Computed values

compound  space group  method  volume [Å³/atom]
ScHf3N  Pmn21  r2SCAN  18.7